We ran r2SCAN+rVV10 on the H-terminated Si(110) surface, one H atop each top Si atom, after Br substitution of 7.2 H nm⁻² (1.25 nm² cell) (remark: a rebuilt layer, which a real surface needn't reach; from a provisional projection) and found that its Br-Si ICOHP (avg.), added Br attached to 1 Si is -6.39 eV and its mean bromine–silicon bond order (ICOBI) for added bromine bound to 1 Si is 0.93.